We ran DFT (r2SCAN) on hexagonal V₂Fe₃Ni₉P₇ (space group No. 174) (anion: P) and found that its hydrolysis reaction energy ΔE for PH₃ generation is -0.60 eV per H₂O.